DFT results

- CdSnSeTe (R3m), sheet, 4 layers: rev-vdW-DF2 (remark: doubtful) work function 4.7 eV
- Sb8Te3 (C2/m), S substituting for Te (6-fold site), 1 in 9: r2SCAN+D3(BJ) (remark: doubtful) density of states within about 0.4 eV of the Fermi level 0.154 states/eV per atom
- L12 Fe3Ni (Pm-3m), (1 1 1) slab, 6.0-Å-thick slab: PET-OMat-S (machine-learned potential) surface energy 2.2 J/m²
- C15 TaV2 (Fd-3m), Mg substituting for Ta, 1 in 8: HSE06 substitution energy 2.3 eV
- ZrGeO4 (P21/c): r²SCAN shortest distance between two atoms 1.861 Å
- WCoPt2 (I4/mmm), Zr incorporated on the W sublattice, substitution level 1/9: r2SCAN+rVV10 substitution energy -2.9 eV
- ZrB12 (Fm-3m), (001) surface, 11.0 Å film: LDA density of states within about 0.2 eV of the Fermi level 0.169 states/eV per atom
- Mo2S3Se (R3m), neutral vacancy on the Se sublattice (site 1 of 2), 36-atom host supercell: rVV10 calculated gap between filled and empty levels 0.067 eV
- Y3NiGa3Si2 (P-62m), (10-10) slab, 11.8-Å-thick slab: PBEsol surface energy 1.2 J/m²
- In2Al3N5 (C2): LC-ωPBE calculated widest gap near the Fermi level 8.490 eV, calculated gap between filled and empty levels 8.490 eV
- cubic scandium mononitride, Lu incorporated on the Sc sublattice, substitution level 1/16: HSE06 substitution energy 0.7 eV
- HfMn2 (P63/mmc): r²SCAN calculated band gap 0.0 eV
- Hf2CrN3 (Immm), neutral B at an interstitial site, 30-atom host supercell: r²SCAN density of states within about 0.4 eV of the Fermi level 0.334 states/eV per atom, spin polarisation near the Fermi level 3.58 %, net spin moment of the cell 10.22 μB, largest spin moment on one atom 2.905 μB
- SrLa4 (I4/mmm), (1 0 1) slab, 11.0-Å-thick slab: r²SCAN surface energy 0.7 J/m²
- Ga2PSb (I-42d): r²SCAN volume 24 Å³ per atom
- TiPtTe4 (P-3m1), Bi incorporated on the Pt sublattice, substitution level 1/4: HSE06+D3(BJ) substitution energy 2.5 eV
- Sr3Al2Sn2 (Immm): PBEsol formation energy -0.5 eV per atom
- high-pressure clinoenstatite (MgSiO3) (C2/c), C substituting for Si, 12.5% C: r²SCAN calculated widest gap near the Fermi level 5.641 eV, calculated gap between filled and empty levels 5.641 eV; vs experiment: undoped MgSiO3 (enstatite, Pbca): band gap = 8.8 eV (300 K, normal-incidence specular reflectance)
- MnAu3 (Fmmm), neutral Mn antisite on the Au site (site 3 of 3), 32-atom host supercell: PBEsol mean outward shift of the defect site's first shell of neighbours -0.035 Å, largest shift of a host atom 0.080 Å
- VSn3S6Se2 (Cm), neutral Se antisite on the Sn site (next to 4 S and 2 Se), 24-atom host supercell: LDA net spin moment of the cell 1.975 μB, largest spin moment on one atom 1.546 μB
- W4GeSi7 (P4mm), As incorporated on the Si sublattice (site 4 of 5), substitution level 1/28: r²SCAN density of states within about 0.4 eV of the Fermi level 0.126 states/eV per atom
- In6NP3As2 (Pm), Ge substituting for In (site 2 of 6), 1 in 12: optB88-vdW (remark: doubtful: it includes the strain energy of another functional's geometry) substitution energy 0.3 eV
- In4AlP2As3 (Cm), (010) surface, 8.4 Å film: PBEsol ionization energy 5.2 eV
- TiMoSi3C5 (P3m1), Bi incorporated on the Ti sublattice, substitution level 1/4: HSE06 density of states within about 0.4 eV of the Fermi level 0.168 states/eV per atom